| crystal | system | functional | remark | result |
|---|---|---|---|---|
| gaseous PCl2(OiPr) | name: dichloro(isopropoxy)phosphine | ωB97M-V//ωB97X-D3(BJ) | - | P 3p character of the excess-electron orbital in the relaxed anion 70 %; Cl 3p character of the excess-electron orbital in the relaxed anion 19 %; O 2p character of the excess-electron orbital in the relaxed anion 5 %; RMS radius of the excess-electron orbital in the relaxed anion 1.8 Å |
| gaseous PI2 | name: phosphorus diiodide | ωB97M-V//ωB97X-D3(BJ) | - | P 3p character of the excess-electron orbital in the relaxed anion 80 %; I 5p character of the excess-electron orbital in the relaxed anion 18 %; RMS radius of the excess-electron orbital in the relaxed anion 1.9 Å |
| gaseous PHBr2 | name: dibromophosphine | ωB97M-V//ωB97X-D3(BJ) | - | P 3p character of the excess-electron orbital in the relaxed anion 71 %; Br 4p character of the excess-electron orbital in the relaxed anion 27 %; RMS radius of the excess-electron orbital in the relaxed anion 1.9 Å |
| gaseous Cr(PF3)3 | name: tris(trifluorophosphine)chromium | ωB97M-V//ωB97X-D3(BJ) | a ground state's spin is unsure | P 3p character of the excess-electron orbital in the relaxed anion 56 %; F 2p character of the excess-electron orbital in the relaxed anion 10 %; share of the attached electron's orbital in the relaxed anion not accounted for by the isolated atoms' occupied shells 29 %; RMS radius of the excess-electron orbital in the relaxed anion 2.3 Å |
| gaseous P(SH)2 | name: bis(sulfanyl)phosphorus | ωB97M-V//ωB97X-D3(BJ) | - | P 3p character of the excess-electron orbital in the relaxed anion 87 %; H 1s character of the excess-electron orbital in the relaxed anion 6 %; RMS radius of the excess-electron orbital in the relaxed anion 1.8 Å |
| gaseous PCl3 | name: phosphorus trichloride | ωB97M-V//ωB97X-D3(BJ) | - | P 3p character of the excess-electron orbital in the relaxed anion 69 %; Cl 3p character of the excess-electron orbital in the relaxed anion 29 %; RMS radius of the excess-electron orbital in the relaxed anion 1.8 Å |